Calculated properties

SnSe (Pnma) was studied in r2SCAN's bands fitted to HSE06's (with spin-orbit coupling), where its bandgap of the input band structure (HSE06 with SOC) equals 0.74 eV.
ternary skutterudite Rh2Ge3Se3 (R-3) was studied in r2SCAN's bands fitted to HSE06's (with spin-orbit coupling), where its bandgap of the input band structure (HSE06 with SOC) equals 0.97 eV.
high-temperature clinoenstatite (MgSiO3) (C2/c) was studied in r2SCAN's bands fitted to HSE06's (with spin-orbit coupling), where its bandgap of the input band structure (HSE06 with SOC) equals 6.59 eV.
wurtz-stannite Li2CdSnS4 was studied in r2SCAN's bands fitted to HSE06's (with spin-orbit coupling), where its bandgap of the input band structure (HSE06 with SOC) equals 3.05 eV.
Within r2SCAN's bands fitted to HSE06's (with spin-orbit coupling), MgHgSi2P4 (I-4) is found to have a bandgap of the input band structure (HSE06 with SOC) of 2.19 eV.
Within r2SCAN's bands fitted to HSE06's (with spin-orbit coupling), BaAu2S2 (I41/amd) is found to have a bandgap of the input band structure (HSE06 with SOC) of 2.36 eV.
Sr5Sn2P6 (Pbam) was studied in r2SCAN's bands fitted to HSE06's (with spin-orbit coupling), where its bandgap of the input band structure (HSE06 with SOC) equals 1.02 eV.
ZnSc2Se4 spinel was studied in r2SCAN's bands fitted to HSE06's (with spin-orbit coupling), where its bandgap of the input band structure (HSE06 with SOC) equals 0.83 eV.
Within r2SCAN's bands fitted to HSE06's (with spin-orbit coupling), PbSb2Te4 (R-3m) (temperature: 600, bands: hse06, carriers: holes, doping: 19) is found to have a bandgap of the input band structure (HSE06 with SOC) of 0.12 eV.
Within r2SCAN's bands fitted to HSE06's (with spin-orbit coupling), HgTeSe2 (C2/m) is found to have a bandgap of the input band structure (HSE06 with SOC) of 0.97 eV.
Al2GeTe (I-42d) was studied in r2SCAN's bands fitted to HSE06's (with spin-orbit coupling), where its bandgap of the input band structure (HSE06 with SOC) equals 1.45 eV.
Ga2AlTe3 (C2/m) was studied in r2SCAN's bands fitted to HSE06's (with spin-orbit coupling), where its bandgap of the input band structure (HSE06 with SOC) equals 2.03 eV.
Within r2SCAN's bands fitted to HSE06's (with spin-orbit coupling), AgCdAlTe3 (I-42d) (temperature: 600, bands: hse06, carriers: electrons, doping: 19) is found to have a bandgap of the input band structure (HSE06 with SOC) of 1.57 eV.
Within r2SCAN's bands fitted to HSE06's (with spin-orbit coupling), AgCd2InS4 (Pmn21) (temperature: 600, bands: hse06, carriers: holes, doping: 19) is found to have a bandgap of the input band structure (HSE06 with SOC) of 1.89 eV.
Within r2SCAN's bands fitted to HSE06's (with spin-orbit coupling), Mg2ZnAs2 (P3m1) is found to have a bandgap of the input band structure (HSE06 with SOC) of 1.07 eV.
corundum-type Ga2O3 was studied in r2SCAN's bands fitted to HSE06's (with spin-orbit coupling), where its bandgap of the input band structure (HSE06 with SOC) equals 4.64 eV.